We ran DFT-HSE06 on V$_3$HfO$_6$ (R$\bar{3}$) and found that its computed min. direct gap is 2.308 eV.
We ran evGW0@PBEsol on Ba2ZrTiO6 (P4/mmm) and found that its computed min. direct gap is 4.096 eV and its 50th-percentile optical transition energy is 10.06 eV.
We ran CAM-B3LYP on CdLiI$_3$ (C2/m) (+1.6% [100] uniaxial strain) and found that its computed min. direct gap is 6.781 eV.
We ran DFT-r2SCAN on aluminum monoxide (AlO) (Imm2) and found that its computed min. direct gap is 2.746 eV.
When cesium hexachloroniobate(V) (CsNbCl$_6$) (F$\bar{4}$3m) is calculated with RS-DDH, the computed min. direct gap is 5.294 eV.
We ran DFT-HSE06 on Ga$_3$BN$_3$P (Cm) (in the Al$_3$BN$_3$P lattice) and found that its computed min. direct gap is 0.811 eV.
We ran GW (G₀W₀@r²SCAN) on carbon ditelluride (CTe$_2$) (P4$_2$/mnm) and found that its computed min. direct gap is 2.820 eV.
We ran GW (G₀W₀@HSE06) on C$_2$F$_6$S (P2$_1$/m) and found that its computed min. direct gap is 9.324 eV.
We ran DFT-HSE06 on MgSn3C4N8 (R-3m) (on the lattice of MgZn3C4N8) (remark: doubtful) and found that its computed min. direct gap is 1.126 eV.
When C$_6$H$_7$BrO$_3$ (P1) is calculated with HSE06+D3, the computed min. direct gap is 6.302 eV.
We ran HSE06+D3(BJ) on C$_6$H$_8$As$_2$ (P2$_1$/c) (8 GPa) and found that its computed min. direct gap is 1.444 eV and its hole effective mass (harmonic mean over directions) is 0.355 mₑ.
We ran DFT-HSE06 on Ti$_3$Si$_5$C$_8$ (P3m1) and found that its computed min. direct gap is 1.460 eV.